Computed values

formula; space group; functional; result
Ti2RhPtCu2Al2; #115; DFT-r2SCAN; "plasma frequency 3.04 eV; rms band velocity at the Fermi level 2.67 ×10⁵ m/s; λ × ρ0 14.8 ×10⁻¹⁶ Ω m²; minimum plasma frequency 3.00 eV; maximum Drude plasma frequency 3.06 eV; electrical resistivity times electron mean free path (ρ·λ) for transport along the best axis 14.3 ×10⁻¹⁶ Ω m²"
NiPdCuSn; #216; DFT-r2SCAN; "plasma frequency 7.16 eV; rms band velocity at the Fermi level 7.93 ×10⁵ m/s; λ × ρ0 7.63 ×10⁻¹⁶ Ω m²"
Sr4Ni; #64; r²SCAN+rVV10; "plasma frequency 1.85 eV; rms band velocity at the Fermi level 2.98 ×10⁵ m/s; λ × ρ0 46.1 ×10⁻¹⁶ Ω m²; minimum plasma frequency 1.60 eV; maximum Drude plasma frequency 2.11 eV; electrical resistivity times electron mean free path (ρ·λ) for transport along the best axis 36.2 ×10⁻¹⁶ Ω m²"
ZrIn2Sb; #99; DFT-r2SCAN; "plasma frequency 4.46 eV; rms band velocity at the Fermi level 6.70 ×10⁵ m/s; λ × ρ0 18.0 ×10⁻¹⁶ Ω m²; minimum plasma frequency 4.28 eV; maximum Drude plasma frequency 4.79 eV; electrical resistivity times electron mean free path (ρ·λ) for transport along the best axis 17.3 ×10⁻¹⁶ Ω m²"